Calculated properties

crystal & symmetry & method & specific surface energy [J m⁻²] \\
\hline
TiV$_{2}$ZnC$_{2}$(0001) surface & P6$_{3}$/mmc & r²SCAN & 1.80 \\